First-principles data

formula	symmetry	system	theory	remark	substitution energy [eV]
SnSi3	P3m1	Ge(Sn) (site 2 of 2), 1 out of 8	DFT (r2SCAN)	-	-0.43
In5Ga3PAs7	Pmm2	Al substituting for Ga (next to 3 As and 1 P), 1 in 6	DFT (PBEsol)	-	-0.29
IrGe4	P3121	Sn substituting for Ge (site 2 of 3), 1 in 24	DFT (PBEsol)	-	0.17
WAl5	P6322	Zn(Al) (site 1 of 3), 1 out of 40	DFT (r2SCAN)	-	0.58
HfZr2Cu	P4/mmm	vanadium on the Hf site, 1 out of 8	hybrid DFT (HSE06)	-	0.95
AgNiTe2	R-3m	Co substituting for Ag, 1 in 7	SOGGA	-	0.65
gamma-pentaniobium trisilicide	-	Ge(Si), 1 out of 12	PET-OMAD-S (machine-learned potential)	-	0.40
Mg2PtGaO6	R3	Ge(Ga), 1 out of 4	hybrid DFT (HSE06)	-	-1.21
Cd3SbClI2	Pm	Te(I) (2-fold site), 1 out of 8	PET-OMAD-S (machine-learned potential)	doubtful: it relaxed to a cell whose proportions differ from the given one's by over 8%	1.39
Pd9NiSn2	P4/mmm	Pb(Sn), 1 out of 4	MACE-MPA-0 (machine-learned potential)	-	0.93
CaLaPd5P2	P4/mmm	Hf(Ca), 1 out of 4	DFT (r2SCAN)	doubtful	-0.30
pyrite-type tin(IV) oxide	-	Zn(Sn), 1 out of 16	DFT (PBEsol)	-	4.68
copper silver sulfide	Cmcm	P(S), 1 out of 8	DFT (PBEsol)	-	0.53
Ga5AlAs4Sb2	P3m1	Si substituting for Sb (next to 4 Ga), 1 in 8	rev-vdW-DF2	doubtful: it includes the strain energy of another functional's geometry	0.23
RuCu3Al6	P3m1	Pb(Al) (site 1 of 6), 1 out of 18	DFT (PBEsol)	-	1.67
Ga7P2Sb5	Cm	Sn(Ga) (site 1 of 7), 1 out of 21	r²SCAN+D3(BJ)	-	1.26
L12 Fe3Ga	Pm-3m	Ag(Ga), 1 out of 8	DFT (r2SCAN)	-	2.04
beta-GaSe	P63/mmc	Pd substituting for Ga, 1 in 16	r²SCAN+D3(BJ)	doubtful	1.98
LiPd2	Fd-3m	Ag(Li), 1 out of 8	DFT (PBEsol)	-	0.86
Ag3BiTe4	C2/m	S substituting for Te (next to 4 Ag and 2 Bi), 1 in 12	DFT (PBEsol)	-	-0.01
Sr5CaZn6	C2/m	Hf(Sr) (site 3 of 3), 1 out of 15	mBEEF	doubtful: it includes the strain energy of another functional's geometry	0.68
Pt4Cu2Al9	P3m1	Hg substituting for Al (site 6 of 9), 1 in 27	r²SCAN+SOC	doubtful: it includes the strain energy of another functional's geometry	1.09
Sc4S3	Cmmm	Te(S) (site 1 of 2), 1 out of 12	PET-OMAD-S (machine-learned potential)	-	2.31
AsNbO4	P-1	Ni(As), 1 out of 6	r²SCAN+rVV10	doubtful: this method may have relaxed the cell to another structure than the given one	2.30